1. TaAl3 (space group No. 139), D0₂₂, equal biaxial tensile strain within the (110) plane, zero stress along the plane normal: RPBE (remark: not checked against measurements; in r2SCAN an instability sets in before the peak) ideal biaxial strength (first maximum of the true stress) 22.5 GPa, biaxial ε_eng at σ_peak 18 %
2. Ru (space group No. 194), isotropic in-plane tensile strain, (11-20) orientation, out-of-plane lattice spacing optimized: PBEsol (remark: not checked against measurements; in r2SCAN an instability sets in before the peak) ideal biaxial strength (first maximum of the true stress) 49.6 GPa, biaxial ε_eng at σ_peak 14 %
3. RuSi (space group No. 221), isotropic in-plane tensile strain, (111) orientation, out-of-plane lattice spacing optimized: PBEsol (remark: not checked against measurements; in r2SCAN an instability sets in before the peak) ideal biaxial strength (first maximum of the true stress) 38.2 GPa, biaxial ε_eng at σ_peak 20 %